Computed values

CaCr2O2(PO4)2 [Fddd] was studied in DFT-HSE06, where its calculated band gap equals 0.30 eV.

Within DFT-r2SCAN, MgPt5Al2 [I4/mmm] is found to have an atomic volume of 14.8 Å³/atom.

Within DFT-r2SCAN, Ta2V3Al [R-3m] is found to have a DOS(EF) (with SOC) of 0.96 per eV per atom and a binding energy per atom relative to free atoms (SOC included) of 5.59 eV/atom.

Within r2SCAN+rVV10, C11H12ClNO3 [P-1] is found to have a splitting of the top two valence bands of 0.13 eV.